DFT results

[LAK ΔSCF on r²SCAN geometries] a-InGaZnO4 model prepared by cooling at 270 K/ps, O atom (of a hydroxyl; neighbours Ga at 1.85 Å (which has 4 O), In at 2.21 Å (5 O); H at 0.967 Å; 0.97 Å from the defect) at interstitial H (charge +1; as a hydroxyl; nearest metals Ga at 2.5 Å, In at 2.7 Å, Zn at 3.0 Å, In at 3.2 Å and Ga at 3.6 Å) (remark: a learned potential made the glass; without the cell's charged background, about 0.2 eV higher per unit of positive charge): O 1s core-level shift (CLS) from the mean O binding energy in the pristine film = 2.27 eV